Calculated properties

Crystal	Symmetry	System	Functional	Nearest-neighbor distance averaged over all atoms [angstrom]	Shortest Sn nearest-neighbour distance [angstrom]	d$_{max}$ from Sn to its first coordination shell [angstrom]
ordered Sn$_{0.5}$Ge$_{0.3}$Si$_{0.2}$	Cm	(001)-plane biaxial strain: +1%, cell clamped out of plane	DFT (PBE)	2.611	2.646	2.877